Simulation summary

polar orthorhombic (Pca21) Hf₀.₅Zr₀.₅O₂ with La on 12.5% of the cation sites and compensating vacancies on 3.12% of the O sites, (001) film at 0% biaxial strain, one quasi-random Hf14Zr14La4O62 cell, lowest unconstrained path found for polarization reversal in 32 formula units | r²SCAN+rVV10 (remark: the saddle is unconfirmed) | volume per cation site (at the transition state): 35.05 Å³ | theoretical band gap (at the transition state): 4.05 eV
hexagonal wurtzite AlN with 8.33% anion-site As doping, stress-free, Al48N44As4 cell, uniform polarization reversal through the layered hexagonal structure | r²SCAN+rVV10 | volume per cation site (at the transition state): 21.28 Å³ | c/a ratio (at the transition state): 1.262 | theoretical band gap (at the transition state): 2.23 eV
zinc blende ZnO with S on 2.08% of the anion sites, stress-free, Zn48O47S cell | r²SCAN+rVV10 | volume per cation site: 23.63 Å³
Mg-W co-doped wurtzite GaN with 25% Mg and 8.33% W on the cation sites, stress-free, one quasi-random Ga32Mg12W4N48 cell, uniform polarization reversal through the layered hexagonal structure | r²SCAN+rVV10 | volume per cation site (at the transition state): 22.83 Å³ | c/a ratio (at the transition state): 1.340 | theoretical band gap (at the transition state): 0.32 eV
(Sc, P)-codoped t-HfO₂ (P42/nmc) with dopants on 3.12% and 3.12% of cation sites, respectively, stress-free, one quasi-random Hf30ScPO64 cell | r²SCAN+rVV10 | volume per cation site: 32.94 Å³
polar orthorhombic (Pca21) Hf₀.₅Zr₀.₅O₂ with Ca on 6.25% of the cation sites and compensating vacancies on 3.12% of the O sites, (001) film at +2% biaxial strain, one quasi-random Hf15Zr15Ca2O62 cell, lowest unconstrained path found for polarization reversal in 32 formula units | r²SCAN+rVV10 | volume per cation site (at the transition state): 34.90 Å³ | theoretical band gap (at the transition state): 3.98 eV
polar orthorhombic (Pca21) HfO2 with Sr on 3.12% of the cation sites and Mo on 3.12% of the cation sites, stress-free, one quasi-random Hf30SrMoO64 cell, uniform polarization reversal through the tetragonal structure | r²SCAN+rVV10 | volume per cation site (at the transition state): 33.73 Å³ | theoretical band gap (at the transition state): 2.46 eV
layered hexagonal phase of AlN containing magnesium at 8.33% and silicon at 8.33% of the cation sites, constrained to stay flat, clamped to the wurtzite phase's (0001) plane at +2% biaxial strain, one quasi-random Al40Mg4Si4N48 cell | r²SCAN+rVV10 | volume per cation site: 18.71 Å³ | c/a ratio: 1.355 | mean in-plane stress (positive if tensile): -20.2 GPa
polar o-Hf₀.₅Zr₀.₅O₂ with 12.5% of the cations replaced by Ti, (111) film at +2% biaxial strain, one quasi-random Hf14Zr14Ti4O64 cell, uniform polarization reversal through the tetragonal structure | r²SCAN+rVV10 | volume per cation site (at the transition state): 33.62 Å³ | theoretical band gap (at the transition state): 3.47 eV
wurtzite AlN with 33.3% Y on the cation sublattice, (0001) film at +3% biaxial strain, one quasi-random Al32Y16N48 cell, lowest unconstrained path found for polarization reversal in 48 formula units | r²SCAN+rVV10 | volume per cation site (at the transition state): 25.87 Å³ | c/a ratio (at the transition state): 1.460 | theoretical band gap (at the transition state): 2.72 eV
polar orthorhombic (Pca21) ZrO₂ with Ga on 6.25% of the cation sites and compensating vacancies on 1.56% of the O sites, (111) film at 0% biaxial strain, one quasi-random Zr30Ga2O63 cell, uniform polarization reversal with oxygen crossing the cation planes, through Pbcm | r²SCAN+rVV10 | volume per cation site (at the transition state): 33.10 Å³ | theoretical band gap (at the transition state): 3.84 eV
Zn:Hf₀.₅Zr₀.₅O₂ in the antipolar Pbca phase, 3.12 cation% Zn, with compensating V_O on 1.56% of O sites, clamped to the polar phase's (111) plane at -2% biaxial strain, in its own lowest orientation, one quasi-random Zr16Hf15ZnO63 cell | r²SCAN+rVV10 | volume per cation site: 32.67 Å³ | mean in-plane stress (positive if tensile): -6.7 GPa